Computed values

formula; symmetry; functional; result; measured
(001)-oriented Rb4BaCaH8 surface; Pmna, No. 53; r2SCAN meta-GGA; surface energy 0.23 J/m²; -
(112)-oriented Pt4Cu2ZnAl surface; P4/mmm, No. 123; RPBE; adsorption energy of O by RPBE 0.57 eV; -
HfTa3Ge2C3; P3m1; a learned potential, on slabs that it relaxed and DFT didn't; "mean surface energy of the equilibrium shape, from slabs that a learned potential relaxed and DFT didn't 1.66 J/m²; share of the equilibrium shape on its main form of face, from slabs that a learned potential relaxed and DFT didn't 40 %; flatness of the equilibrium shape, from slabs that a learned potential relaxed and DFT didn't 1.82; elongation of the equilibrium shape, from slabs that a learned potential relaxed and DFT didn't 1; sphericity of the equilibrium shape, from slabs that a learned potential relaxed and DFT didn't 0.81"; -
AgBi5Se8; F-43m; r2SCAN+rVV10; "binding energy of a hydrogen-like acceptor 40.6 meV; orbital radius of a hydrogen-like acceptor 7.2 Å; binding energy of a hydrogen-like donor 7.7 meV; orbital radius of a hydrogen-like donor 36.3 Å; static permittivity that screens a point charge 24.8"; -
MgFe6Sn6; Immm; r2SCAN meta-GGA; net magnetic moment 0.00 μB per atom; -
V3TcO6; R3, No. 146; r2SCAN+U; net magnetic moment 0.00 μB per atom; -
Y2PaRu; Pnma; r2SCAN meta-GGA; formation energy -0.33 eV per atom; -
Ta2MoSi6; C222, No. 21; r2SCAN+rVV10; volume 14.0 Å³ per atom; -
Ag4Mg3TeO8; R-3m, No. 166; r2SCANh; formation energy -1.50 eV per atom; -
GeSe2; I212121, No. 24; r2SCAN+rVV10; "density 4.87 g/cm³; energy above competing phases 29 meV/atom; cohesive energy 3.43 eV/atom"; "GeSe2 (layered, α-GeS2 type, P21/c): density = 4.39 g/cm³; GeSe2 (phase not stated): cohesive energy = 3.14 eV per atom (heats of formation)"
BiV3O9; C2221; HSE06 hybrid DFT; theoretical band gap 3.95 eV; -
CeTh6HfO16; F-43m, No. 216; r2SCAN meta-GGA; electronic permittivity by r2SCAN 4.80; -